Simulation summary

When the Ba-Mg-Cu compound BaMgCu2 in R-3m, #166 is calculated with DFT (PBEsol) (remark: without LO-TO splitting), the highest-frequency Γ mode without LO–TO splitting is 288 1/cm.
When ordered Zn0.5Cd0.5O in P4/mmm, #123 (uniaxial [001] strain of +2.4%) is calculated with MACE-MPA-0 (machine-learned potential) (remark: without LO-TO splitting), the highest-frequency Γ mode without LO–TO splitting is 408 1/cm.